LAK on r2SCAN geometries run on Tl-doped 4H-SiC (P6₃mc, 1.56% of Si sites substituted, 7.6×10²⁰ cm⁻³), ordered neutral h-site dopants, 4 C neighbors, undoped-host lattice (r2SCAN), site sym. 3m, w/o SOC (remark: not checked against measurements; another form is close in energy, and other methods may prefer it; the valence band edge is ill-defined) finished: majority-spin VB edge shift (doped − undoped), lowest split level = -0.201 eV, share of the majority-spin VBM spectral weight carried by the lowest split level = 42 %, doping-induced energy shift of the second-lowest VBM sublevel, majority spin = 0.154 eV, share of the valence-band-edge spectral weight in its second-lowest split component (majority spin) = 55 %